Simulation summary

TaW3S4Se4 (Pmm2), neutral missing Se atom (next to 3 W), supercell of 24 atoms; revTPSS; density of states within about 0.4 eV of the Fermi level: 0.349 states/eV per atom
Sr4CaB3N6 (Im-3m), O substituting for N, 1 in 12; vdW-DF-cx; density of states within about 0.4 eV of the Fermi level: 0.149 states/eV per atom
FeCo14Ge (P4/mmm), neutral missing Co atom (site 1 of 5), supercell of 32 atoms; DFT (r2SCAN); density of states within about 0.4 eV of the Fermi level: 0.802 states/eV per atom; spin polarisation near the Fermi level: -65.53 %; net spin moment of the cell: 54.12 μB; largest spin moment on one atom: 2.992 μB
Ba2AuGa3Ge4 (P-4m2); hybrid DFT (HSE06); density of states within about 0.4 eV of the Fermi level: 0.277 states/eV per atom
TiNbW2N4 (Amm2), neutral N interstitial, supercell of 24 atoms; hybrid DFT (HSE06); density of states within about 0.4 eV of the Fermi level: 0.158 states/eV per atom
Zr18Mo6PdRh11 (P-31m); DFT (r2SCAN); density of states within about 0.4 eV of the Fermi level: 0.554 states/eV per atom
Ba2Ag3Al4Sn (P-4m2); DFT (LDA); density of states within about 0.4 eV of the Fermi level: 0.550 states/eV per atom
TaTcIrAl (F-43m), substitutional Nb on the Ta site, 12.5% Nb doping; MN15-L; density of states within about 0.4 eV of the Fermi level: 0.062 states/eV per atom